Simulation summary

TM predicts that Fe1 Ir3 (P4/mmm) (+1.2% biaxial strain in the (110) plane) has a N(E) within ~0.4 eV of EF of 1.042 states/eV per atom, a maximum local spin moment of 2.734 μ_B, a strain energy Es of 8.125 meV atom⁻¹ and a mean in-plane stress (negative in compression) of 7.822 GPa.
r²SCAN+SOC predicts that La2 Sc1 (Cmcm) has a N(E) within ~0.4 eV of EF of 1.613 states/eV per atom.
SOGGA predicts that RuNi2Ge3 (P4/mmm) has a N(E) within ~0.4 eV of EF of 0.412 states/eV per atom.
TASK gives C9 Si1 Sn2 (P3m1) a N(E) within ~0.4 eV of EF of 0.219 states/eV per atom.
r²SCAN+rVV10 gives Ag2 Bi1 Cs1 (Pmmn) a N(E) within ~0.4 eV of EF of 0.154 states/eV per atom.
PBEsol+SOC predicts that Ag1 Co1 Ga2 Ni4 (I4/mmm) has a N(E) within ~0.4 eV of EF of 0.997 states/eV per atom, a maximum local spin moment of 1.442 μ_B and a maximum absolute local orbital moment of 0.143 μ_B.
r²SCAN+rVV10 gives lead (Pb) (Fm-3m) a N(E) within ~0.4 eV of EF of 0.470 states/eV per atom.
N12 gives Ge4 Mo1 Ta1 Ti6 (C2/m) a N(E) within ~0.4 eV of EF of 0.738 states/eV per atom.
optB88-vdW gives Mo3 S4 Te4 Ti1 (P3m1) a N(E) within ~0.4 eV of EF of 0.373 states/eV per atom.
PBEsol predicts that Cu1 In2 (Fm-3m) has a N(E) within ~0.4 eV of EF of 0.326 states/eV per atom and a highest zone-center phonon frequency of the computed cell of 175.9 cm^-1.
PBEsol predicts that Al1 Zr4 (I4/m) has a N(E) within ~0.4 eV of EF of 1.132 states/eV per atom.
r²SCAN-L gives B1 Fe6 Ge1 Si1 (P-6) a N(E) within ~0.4 eV of EF of 0.547 states/eV per atom, a spin polarization around the Fermi energy of -48.55 % and a maximum local spin moment of 2.321 μ_B.
r2SCAN predicts that Al1 Cd1 (P-6m2) (3 + 3 superlattice) has a N(E) within ~0.4 eV of EF of 0.347 states/eV per atom.
PBEsol gives vanadium diselenide (VSe2) (Pnma) (on the lattice of HfSe2) a N(E) within ~0.4 eV of EF of 0.806 states/eV per atom, a spin polarization around the Fermi energy of 54.20 % and a maximum local spin moment of 1.402 μ_B.
vdW-DF3-opt1 predicts that Mo2 Se5 Te3 Ti2 (P3m1) (+3% biaxial strain in the (0001) plane) has a N(E) within ~0.4 eV of EF of 0.395 states/eV per atom, a strain energy Es of 16.35 meV atom⁻¹ and a mean in-plane stress (negative in compression) of 3.880 GPa.
PBEsol+SOC gives Ca1 Fe1 O2 (C2/m) a N(E) within ~0.4 eV of EF of 0.438 states/eV per atom, a maximum local spin moment of 2.865 μ_B and a maximum absolute local orbital moment of 0.083 μ_B.
r2SCAN predicts that Ta10AgAu (C2/m) has a N(E) within ~0.4 eV of EF of 0.912 states/eV per atom.
PBEsol predicts that Ag3 Al4 Cu1 Ta4 (P2/m) has a N(E) within ~0.4 eV of EF of 0.561 states/eV per atom, a GH of 95.86 GPa, a Hill Young's modulus EH of 242.7 GPa, a highest zone-center phonon frequency of the computed cell of 484.3 cm^-1, an energy relative to the composition-weighted average of TaCuAl and TaAgAl in their Imma forms of 5.232 meV atom⁻¹ and a Poisson's ratio (Voigt–Reuss–Hill average) of 0.266.
r2SCAN predicts that Pd1 Ru5 Si4 Ta2 (I4/mmm) has a N(E) within ~0.4 eV of EF of 0.415 states/eV per atom and a highest zone-center phonon frequency of the computed cell of 402.8 cm^-1.
SCAN gives Ti3Pd (Pm-3n) a N(E) within ~0.4 eV of EF of 1.248 states/eV per atom.
BEEF-vdW predicts that Ga1 Ni4 Ti1 (C2/m) (remark: doubtful: the average over energy may be far from the value at the Fermi level itself, and can even change the other way) has a N(E) within ~0.4 eV of EF of 0.739 states/eV per atom.
HSEsol gives Ca2 La4 Pd3 Pt3 (I4/mmm) a N(E) within ~0.4 eV of EF of 0.461 states/eV per atom.
r2SCAN gives Ag8SeF6 (R-3) a N(E) within ~0.4 eV of EF of 0.206 states/eV per atom.
vdW-DF2 gives Bi1 O12 Y6 (R-3) (-3% biaxial strain in the (11-20) plane) a N(E) within ~0.4 eV of EF of 0.536 states/eV per atom.
r2SCAN gives Hf1 Mo2 Ta8 Ti1 (P-1) a N(E) within ~0.4 eV of EF of 1.147 states/eV per atom, a GH of 61.96 GPa, a Hill Young's modulus EH of 167.5 GPa, a highest zone-center phonon frequency of the computed cell of 228.3 cm^-1, an energy relative to the composition-weighted average of TiTa4Mo and HfTa4Mo in their C2/m forms of 5.182 meV atom⁻¹ and a Poisson's ratio (Voigt–Reuss–Hill average) of 0.352.
HSE06 predicts that Ag1 Li1 Pd2 Zr2 (Amm2) has a N(E) within ~0.4 eV of EF of 0.341 states/eV per atom.
PBEsol predicts that Co2RhNi3Mg6 (Immm) (+2% biaxial strain in the (001) plane) has a N(E) within ~0.4 eV of EF of 0.965 states/eV per atom, a strain energy Es of 7.000 meV atom⁻¹ and a mean in-plane stress (negative in compression) of 3.942 GPa.
LDA predicts that C4 Si2 Ti1 V1 (Pm) has a N(E) within ~0.4 eV of EF of 0.430 states/eV per atom and an energy relative to the composition-weighted average of TiSi3C4 and TiV3C4 in their Pmm2 forms of 76.13 meV atom⁻¹.
r²SCAN-L predicts that Al3 C1 N2 Zr6 (C2/m) has a N(E) within ~0.4 eV of EF of 0.364 states/eV per atom.
PBEsol predicts that In4Ni4BiSb3 (P-43m) has a N(E) within ~0.4 eV of EF of 0.428 states/eV per atom.
HSEsol gives Au4 Ba1 Ca1 Si4 (Cmmm) a N(E) within ~0.4 eV of EF of 0.275 states/eV per atom and an energy relative to the composition-weighted average of CaAu2Si2 and BaAu2Si2 in their I4/mmm forms of 12.58 meV atom⁻¹.
OFR2 predicts that Al4 Co1 Cu2 Ni1 Pt2 (Cm) has a N(E) within ~0.4 eV of EF of 0.568 states/eV per atom.